Formula  System  Method  Remark  Distance from Cl to its nearest bonded F neighbour [Å]  Largest bond length d(Cl–F) [Å]  r(Cl_ads–O_surf) [Å]  Perpendicular height above the outermost heavy atom of the adsorbate-free substrate [Å]
a-HfO₂ with OH coverage of 6.7 nm⁻²  Cl atom (bonded to 3 F, and to O of the surface) of intact adsorbed ClF3, coverage = 0.84/nm2  r2SCAN+rVV10  one small patch, and a learned potential made the glass; at best metastable, as a reacted form is lower  1.75  1.85  1.95  -0.7